First-principles data

According to HSE06, the point defect V_Sn⁰ in Co1 Ir2 Sc3 Sn3 [No. 189] (periodic cell with 27 atoms) has a D(E) averaged from about 0.4 eV below to about 0.4 eV above EF of 0.322 states/eV per atom, a spin polarization P close to the Fermi level of -3.04 %, a cell spin magnetic moment of 2.701 μ_B and a largest on-site spin moment of 1.323 μ_B. According to PBEsol, Hf2 N4 Ti1 V1 [No. 166] has an incompressibility of 285 GPa. According to r²SCAN, the point defect Ti_Fe in awaruite (Ni₃Fe) (11.1% Ti substitution) has a D(E) averaged from about 0.4 eV below to about 0.4 eV above EF of 0.615 states/eV per atom, a spin polarization P close to the Fermi level of -52.81 %, a cell spin magnetic moment of 42.04 μ_B and a largest on-site spin moment of 3.178 μ_B. According to PBEsol, Hf1 Pb1 S4 Sr1 [No. 65] has a mean atomic volume of 25 Å^3/atom. At the PBEsol+DMFT level, Fe4 Nb1 Zr1 [No. 216] shows a max. long-lived d moment (PM state) of 0.668 μ_B, an instantaneous d-shell moment (maximum over sites) of 1.927 μ_B and a quasiparticle mass enhancement factor m*/mb of 1.808. According to PET-OMat-S+D3(BJ) (machine-learned potential), Cs2InBr2Cl3 [Fmm2] has an E_form of -1.8 eV per atom. At the SCAN+rVV10 level, a (110) slab of Al5 Co4 V1 [No. 123] (7.9 Å thick) shows a D(E) averaged from about 0.2 eV below to about 0.2 eV above EF of 0.642 states/eV per atom. At the PBEsol level, the point defect Ni_In in In1 O3 Y1 [No. 185] (1 of 6 replaced) shows a cell spin magnetic moment of 1 μ_B and a largest on-site spin moment of 0.761 μ_B. According to HSE06, the point defect Tl_Bi⁰ (site 2 of 3) in Bi3 Cs4 Tl1 [No. 25] (32-atom supercell, elemental reference states) (remark: doubtful: it includes the strain energy of another functional's geometry) has a formation enthalpy of 1.3 eV. According to HSE06, the (001) surface of Ca3FeN3 [Cmcm] (5.0 Å film) has a net magnetic moment μ of 0.4 μB per atom. At the WC level, the point defect Heᵢ⁰ in Hg1 I4 Sn1 Tl2 [No. 12] (periodic cell with 24 atoms) shows a computed maximum bandgap in the neighbourhood of the Fermi energy of 1.430 eV and a computed HOMO-LUMO gap of 1.430 eV. According to HSE06, B2 Mo2 Ta1 [No. 127] has a D(E) averaged from about 0.4 eV below to about 0.4 eV above EF of 0.363 states/eV per atom. According to HISS, a (100) slab of InRhO₃ perovskite (10.8 Å thick) has a computed lowest direct band-gap energy E_dir of 2.811 eV. According to r²SCAN, Cu5Ge [C2/m] has a D(E) averaged from about 0.4 eV below to about 0.4 eV above EF of 0.290 states/eV per atom. At the SCAN+rVV10 level, the point defect Sn_Se⁰ (site 3 of 4) in Se8 Sn2 Ta1 Ti1 [No. 12] (periodic cell with 24 atoms) shows a D(E) averaged from about 0.4 eV below to about 0.4 eV above EF of 0.372 states/eV per atom. At the HSE06 level, a (010) slab of Pu [No. 70] (6.9 Å thick) shows a computed band gap of 0.0 eV. Experiment gives bulk Pu (γ, orthorhombic, Fddd) a band gap of 0 eV (metallic, no gap).